| compound | symmetry | system | functional | result |
|---|---|---|---|---|
| indium gallium aluminum antimonide (InGaAlSb₃) | P3m1, trigonal | - | LAK | atomic volume 32.9 A^3/atom |
| InCuOTe | Pmm2, orthorhombic | - | PBE | DOS within ~0.2 eV of EF 0.341 states/eV per atom; average electron speed at the Fermi level 3.938 10⁵ m/s |
| Mg2SnGeO6 | R3 | +2% biaxial strain in the (11-20) plane | PBE+D3(BJ) | calculated direct gap Eg,dir 1.985 eV |
| ordered In₀.₅Al₀.₅As₀.₂₅Sb₀.₇₅ | R3m, rhombohedral | - | PET-OMAD-S (machine-learned potential) | bulk modulus 48 GPa |
| copper cadmium zinc oxide (Cu₂CdZn₂O₅) | R3m, rhombohedral | - | MACE-MPA-0 (machine-learned potential) | atomic volume 13.0 A^3/atom |
| CdHgZnS3 | P3m1 | - | PBE | atomic volume 24.5 A^3/atom |
| ordered Sn₀.₂₅Si₀.₂₅Ge₀.₅ | Pmm2, orthorhombic | - | PBE | length of lattice vector a 4.151 Å; b 4.204 Å; lattice parameter c 5.926 Å; ρ 4.690 g/cm³; nearest-neighbor distance averaged over all atoms 2.521 Å; shortest Ge nearest-neighbour distance 2.478 Å |
| ordered AgCl₀.₅Br₀.₅ | R3̄m, rhombohedral | -3% biaxial strain in the (0001) plane | GFN1-xTB (tight binding) | calculated energy band gap 1.78 eV |